First-principles data

- short-circuited TiN(111)/Pca2_1-Hf0.5Zr0.5O2(001)/TiN(111) heterostructure with each electrode terminated by its Ti plane, 8 cation planes thick, ordered alloy, rock-salt TiN strained to fit the film, abrupt single-domain model, polarization counted from cubic fluorite, with W in place of all the outermost cations and 1 O added for each outermost cation at its top interface, polarized away from the top interface, at the interface that the polarization points toward: r2SCAN+rVV10 (remark: not checked against measurements; the film became distorted at an interface; the film reconstructed here) number of contacts per unit area between film Zr and electrode Ti atoms 13.9 per nm², d_min(Zr_film–Ti_electrode) 2.91 Å, average Zr(film)–Ti(electrode) contact distance 3.39 Å